{"formula": "SnSiGe2", "sg": "R3m", "xc": "GFN1-xTB (tight binding)", "volume [Å³/atom]": 25}